Simulation summary

OH-covered Cu₂O(100) (5.6 bridging OH per nm²), a model for native Cu oxide, bis(ethylcyclopentadienyl)ruthenium adsorbed on a full inhibitor layer of acetylacetone (enol) (bound by Hacac + OH* → C5H7O2* + H2O; 2.8 per nm²), less one molecule per cell,, 1.43 nm² cell
functional: r2SCAN+rVV10
shortest distance from the molecule's Ru to the surface's H: 2.68 Å
precursor Ru height above the top non-hydrogen atom of the undisturbed layer: 0.4 Å
net Bader charge on the adsorbed molecule: 0.00 e

Si(100)-(2×1), with one H on each dimer atom, tricarbonyl(2,3-dimethylbutadiene)ruthenium adsorbed, 1.18 nm² cell
functional: r2SCAN+rVV10
shortest distance from the molecule's Ru to the surface's H: 3.14 Å

β-Si3N4(0001) with 6.0 OH and 6.0 NH per nm², bis(2,4-dimethylpentadienyl)ruthenium adsorbed, 1.50 nm² cell
functional: r2SCAN+rVV10
remark: the slab has a lower form
shortest distance from the molecule's Ru to the surface's H: 2.65 Å
net Bader charge on the adsorbed molecule: 0.06 e

amorphous TiO₂ with 4.1 OH/nm², bis(ethylcyclopentadienyl)ruthenium adsorbed on a full inhibitor layer of pyridine (bound by pyridine + H* → C5H6N*; 1.4 per nm²), 1.46 nm² cell
functional: r2SCAN+rVV10
remark: one patch of a glass that a learned potential made; the reference layer relaxed to a lower form
shortest distance from the molecule's Ru to the surface's H: 2.73 Å
precursor Ru height above the top non-hydrogen atom of the undisturbed layer: 1.0 Å
net Bader charge on the adsorbed molecule: 0.03 e